Computed values

ScOCl, bromine on the chlorine site in a sheet, site fraction 1/8
functional: HISS
E_vac − E_VBM: 9.29 eV